Calculated properties

With r2SCAN, we obtain for Ge in Fd-3m (under a constant hydrostatic pressure of 8 GPa, in tension along [100], other stresses relaxed, stress and strain counted from the hydrostatic state) a distance between the Ge-Ge neighbours that the load stretches most (at 12.5% tensile strain) of 2.442 Å, a distance between the Ge-Ge neighbours that the load stretches most (at 15% tensile strain) of 2.456 Å, a distance between the Ge-Ge neighbours that the load stretches most (at 17.5% tensile strain) of 2.471 Å and a distance between the Ge-Ge neighbours that the load stretches most (at 20% tensile strain) of 2.486 Å.